ThAl4C4 (P-3m1), neutral Al vacancy, Al-rich | r2SCAN | formation energy 2.93 eV
PtRuO4 (#65) | r2SCAN | magnetic moment 0.00 μB/atom